[r²SCAN] SrNiH3 (space group Pm-3m): enthalpy of formation = -0.5 eV/atom